First-principles data

B-Nb$_{2}$O$_{5}$; HSE; net magnetic moment: 0.00 μB per atom